DFT results

BaSrScTiO6 (space group F-43m) / PBEsol (remark: doubtful: the cell and its end members may not have kept one structure) / enthalpy of mixing ΔH_mix from the Fm-3m end members Ba2ScTiO6 and Sr2ScTiO6: 4.843 meV atom⁻¹